HSE06 run on interstitial Si near the interface of Si4O5N2 on Si(001), 4.4 Å into the amorphous Si4O5N2 from interface 1, bonded to 1 N + 1 O at charge +2, bonded to 1 H + 1 N + 1 O + 1 Si at charge 0 (remark: one site in one model; one charge is only metastable; the defect moves or rebonds away from this site; this method missed its lab check; includes rebonding) finished: total mass-weighted displacement, +2/0 = 24.0 amu^½ Å
HSE06 run on fluorine substituting for oxygen in amorphous indium gallium zinc oxide (In:Ga:Zn = 1:3:6), O site, pre-defect nearest-neighbor distances 1.92 Å (Zn), 1.97 Å (Zn), 2.03 Å (Ga), 2.23 Å (In) (remark: a learned potential made the glass; not checked against measurements; one site in one model; a lower form of another sort isn't counted) finished: Fermi level, counted upwards from the conduction band minimum, at which the ion takes two electrons and parts into a neutral O vacancy and a distant ion (charge +1) = 0.42 eV
HSE06 run on monoclinic ZrO2 (P21/c), La on Zr's site next to La on Zr's site, charge -1, spin 1/2, about C1 symmetry, nucleus: Zr with 7 O at 2.05 to 2.27 Å, 2.18 Å from the atom with the most spin (remark: this charge is never the stable one; the isotropic part lacks core polarization) finished: Zr-91 spin-dipolar hyperfine constant A_dip (A∥ = A_iso + 2A_dip) = 0.41 MHz
rev-vdW-DF2//r2SCAN+rVV10 run on bare anatase TiO2 (001) slab, etch step CH2F2(g) → CH2 (on 2 O) + 2 F (each on 1 Ti), with the surface's Ti-O and Ti-O parted (CH2F2 breaking its C-F bond), 1.28 nm² supercell (remark: not checked against measurements; the surface is metastable, as it has a lower form) finished: adsorption energy E_ads prior to reaction, with negative values for exothermic adsorption = -0.49 eV, reaction energy relative to the separated reactants = -4.05 eV